Simulation summary

hexagonal La$_{2}$O$_{3}$ (P$\bar{3}$m1), $\mathrm{N_{O}}$–$\mathrm{V_{La}}$ complex, charge -3, spin 1/2, on the O site with 6 La at a mean 2.73 Å, about C1 symmetry
functional: r2SCAN on HSE06 geometries
N↑ − N↓ summed over all La atoms: 0.05 electrons
N↑ − N↓ summed over all N atoms: 0.88 electrons
N↑ − N↓ summed over all O atoms: 0.07 electrons